Simulation summary

AsSeI [C2/m, no. 12]
functional: MACE-MPA-0+D3(BJ) (machine-learned potential)
lowest zone-center optical phonon frequency (negative if imaginary): 57.07 cm⁻¹

Zr2CuAs2 [P6_3/mmc, no. 194]
functional: PET-OMat-S (machine-learned potential)
lowest zone-center optical phonon frequency (negative if imaginary): 74.40 cm⁻¹

Sc5Mn4Cu [P4/mmm, no. 123]
functional: SevenNet-0 (machine-learned potential)
lowest zone-center optical phonon frequency (negative if imaginary): 43.05 cm⁻¹

Sn5Zn2Se3Te4 [Imm2, no. 44]
functional: PET-MAD-S 1.6 (machine-learned potential)
lowest zone-center optical phonon frequency (negative if imaginary): -121.2 cm⁻¹

NbAu [P4/mmm]
functional: DFT (PBEsol)
lowest zone-center optical phonon frequency (negative if imaginary): 133.1 cm⁻¹

Zr2NbB6 [R-3m, no. 166]
functional: PET-OMat-S (machine-learned potential)
lowest zone-center optical phonon frequency (negative if imaginary): 209.6 cm⁻¹

LaTa2Ge2 [I4/mmm]
functional: PET-OMAD-S (machine-learned potential)
lowest zone-center optical phonon frequency (negative if imaginary): 110.0 cm⁻¹

NbMoW5 [Cm, no. 8]
functional: MACE-MPA-0 (machine-learned potential)
lowest zone-center optical phonon frequency (negative if imaginary): 133.6 cm⁻¹

HfPd8 [I4/mmm, no. 139]
functional: PET-OMat-S (machine-learned potential)
lowest zone-center optical phonon frequency (negative if imaginary): 102.0 cm⁻¹

Fe2CoMn3Ni2 [R3m]
functional: PET-OMat-S (machine-learned potential)
lowest zone-center optical phonon frequency (negative if imaginary): 59.88 cm⁻¹

SnGeSi2O8 [Pm, no. 6]
functional: MACE-MPA-0 (machine-learned potential)
lowest zone-center optical phonon frequency (negative if imaginary): 152.3 cm⁻¹

W2Co3PtNi2 [Pmm2]
functional: MACE-MPA-0 (machine-learned potential)
lowest zone-center optical phonon frequency (negative if imaginary): 90.28 cm⁻¹